Simulation summary

PBEsol gives Cu2MnGaSe4 (I-4) (+1% uniaxial strain along [001]) a D(E) averaged from about 0.2 eV below to about 0.2 eV above E_F of 0.311 states/eV per atom, a DOS spin polarization near E_F of 99.89 %, a maximum local spin moment of 3.819 μ_B, a strain-induced change in total energy of 0.222 meV/atom and a uniaxial stress σ (positive in tension) of 0.381 GPa.
PBE gives IrO2 (P42/mnm) a D(E) averaged from about 0.2 eV below to about 0.2 eV above E_F of 0.501 states/eV per atom.
PBE+D3(BJ) gives AlB3N2P2 (P3m1, No. 156) a D(E) averaged from about 0.2 eV below to about 0.2 eV above E_F of 0.228 states/eV per atom.
r²SCAN+rVV10 gives Nb3Mo3PtAl (Pmm2, No. 25) a D(E) averaged from about 0.2 eV below to about 0.2 eV above E_F of 1.137 states/eV per atom.